Calculated properties

In experiments on O2 Ti1 (phase not stated), the electron affinity is 4.1 eV (from conduction band minimum versus vacuum). Within GGA-PBE, the (001) facet of orthorhombic O2 Ti1 [Pnma] (13.6 Å film) is found to have a conduction band minimum below the vacuum level of 4.1 eV.

The (11-20) facet of trigonal Al1 As1 Ca1 [P3m1] (7.9 Å film) was studied in r²SCAN, where its conduction band minimum below the vacuum level equals 2.9 eV.

The (10-10) surface of alpha-NaS [P-62m] (4.4 Å film) was studied in GGA-PBEsol, where its conduction band minimum below the vacuum level equals 2.5 eV.

Within WC, the (11-20) surface of ferroelectric LiTaO3 [R3c] (10.4 Å film) is found to have a conduction band minimum below the vacuum level of 3.3 eV.

Within PBE+D3(BJ), a (11-20) film of ordered Ga0.5Al0.5P0.5Sb0.5 (about 8 Å thick (on the ordered crystal's own axes), with Bi for the outermost Sb) is found to have a conduction band minimum below the vacuum level of 3.7 eV.

In the lab, BN (cubic, F-43m) shows an electron affinity of -0.3 eV. Within LDA, a sheet of r-BN [R3m] (1 layer) is found to have a conduction band minimum below the vacuum level of 1.5 eV.

Within optB88-vdW, a sheet of monoclinic Hf2 S2 Se4 Zr1 [Cm] (2 layers) (remark: doubtful) is found to have a conduction band minimum below the vacuum level of 5.3 eV.

A sheet of WMoTe4 [Pmma] (1 layer) was studied in r²SCAN, where its conduction band minimum below the vacuum level equals 3.7 eV.

Within HSE06@PBE, the (11-20) facet of trigonal ordered Mg0.25Cd0.5Zn0.25S [P3m1] (4.0 Å film) is found to have a conduction band minimum below the vacuum level of 3.2 eV.

A sheet of MnBi2Te4 [R-3m] (2 layers) was studied in PBE+D3(BJ), where its conduction band minimum below the vacuum level equals 4.1 eV.

Within GGA-PBEsol, the (001) surface of InCl [Cmcm] (15.8 Å film) is found to have a conduction band minimum below the vacuum level of 3.4 eV.

Within PBE+D3, a sheet of Ga3 S1 Te2 is found to have a conduction band minimum below the vacuum level of 3.8 eV.

Within HSE06@PBE, the (11-20) facet of rhombohedral Ba1 F1 N1 Sr1 [R3m] (7.7 Å film) is found to have a conduction band minimum below the vacuum level of 1.3 eV.

Within GGA-PBE, neutral antisite Se on the S sublattice (next to 2 Bi and 4 Sc) in a sheet of Bi1 S1 Sc1 Se1 Te1 (20-atom cell) (remark: doubtful) is found to have a conduction band minimum below the vacuum level of 4.8 eV.

Within r2SCAN+D3(BJ), a (010) film of N2 O1 Si2 (about 8 Å thick, with Sb for the outermost N) is found to have a conduction band minimum below the vacuum level of 2.7 eV.

The (100) surface of Pb4SnS4Se [I4mm] (4.3 Å film) was studied in GGA-PBE, where its conduction band minimum below the vacuum level equals 3.2 eV.